Computed values

With r2SCAN+rVV10, we obtain for AlBiO<sub>6</sub>Pb<sub>2</sub> (Fm-3m, no. 225) a volume of 13 Å³ per atom.

Calculations on ordered Ta<sub>0.5</sub>Nb<sub>0.5</sub>C (Pm, no. 6) with PBEsol yield a volume of 11 Å³ per atom.

With BEEF-vdW, we obtain for ScTiCu (P-62m) a computed band gap of 0.0 eV.

Calculations on AgHg2InS4 (Pmn21) with MACE-MPA-0+D3(BJ) (machine-learned potential) yield a modulus of rigidity (Hill average) of 10.69 GPa, a polycrystalline Young's modulus (Hill) of 30.04 GPa, a Poisson's ratio (Hill) of 0.405, a polycrystalline P-wave velocity of 3.295 km/s, an aggregate shear-wave velocity V<sub>S</sub> of 1.316 km/s and a Debye temperature from elastic constants of 151.2 K.